## oxygen vacancy with incorporated hydrogen near the interface between amorphous HfO2 and the amorphous InGa3Zn2O8 beneath it, distance from interface 1 into the amorphous HfO2: 5.8 Å
r2SCAN meta-GGA results
remark: one site in one model; shallow levels aren't counted; the passivant doesn't stay bonded at the defect
stable charge across the gap of amorphous InGa3Zn2O8: 3 e